Calculated properties

TiMo2Ge (space group Fm-3m), (100)-oriented surface by PBEsol => surface formation energy 1.86 J/m^2